First-principles data

Task: estimate the SevenNet-l3i5 (machine-learned potential) result for CsIrTe2 [R-3m].
Answer: cell volume per atom 31.1 Å3/atom

Q: What does DFT-PBEsol give for RuCoAl [Cmcm] (-0.8% isotropic strain within the (001) plane)?
A: The cell volume per atom is 12.4 Å3/atom.

Q: What does PET-OMat-S+D3(BJ) (machine-learned potential) give for TeS₂ (tellurium disulfide) [P3̄m1] (+3% isotropic strain within the (0001) plane)?
A: The cell volume per atom is 24.6 Å3/atom.

Task: estimate the DFT (r2SCAN) result for Cs₂Pd₂PtSe₄ [Fmmm] (+0.75% isotropic strain within the (010) plane).
Answer: cell volume per atom 29.9 Å3/atom

Q: What does DFT-PBEsol give for HfMoGe [Pnma] (+0.5% isotropic strain within the (010) plane)?
A: The cell volume per atom is 16.8 Å3/atom.

Task: estimate the DFT-PBEsol result for FrCsBaSrF₆ [F4̄3m].
Answer: cell volume per atom 23.3 Å3/atom

Task: estimate the hybrid DFT (HSE06) result for Ag₃AsSe₄ [P4̄3m].
Answer: cell volume per atom 26.6 Å3/atom

Q: What does DFT (LDA) give for WTi₂C₂Si [P6₃/mmc]?
A: The cell volume per atom is 11.6 Å3/atom.

Task: estimate the rev-vdW-DF2 result for GaAl₃P₂Sb₂ [P4̄m2] (-1% [001] uniaxial strain).
Answer: cell volume per atom 25.0 Å3/atom

Q: What does r2SCAN+rVV10 give for BaCu₂GeSe₄ [I222] (+0.75% isotropic strain within the (001) plane)?
A: The cell volume per atom is 25.6 Å3/atom.

Task: estimate the DFT-PBEsol result for Hf₃Rh₃Ni₂B [P6̄2m].
Answer: cell volume per atom 13.9 Å3/atom

Q: What does DFT-PBEsol give for HgGa₄As₄Te [R3m]?
A: The cell volume per atom is 24.7 Å3/atom.

Q: What does DFT-PBEsol give for La₇Al [Fm3̄m]?
A: The cell volume per atom is 31.1 Å3/atom.

Q: What does DFT (r2SCAN) give for Lu₂B [Fm3̄m]?
A: The cell volume per atom is 20.1 Å3/atom.

Task: estimate the hybrid DFT (HSE06) result for BaPbWO₆ [P312].
Answer: cell volume per atom 16.4 Å3/atom

Task: estimate the r2SCAN+D3(BJ) result for HfZrTa₂Se₈ [C2/m].
Answer: cell volume per atom 23.6 Å3/atom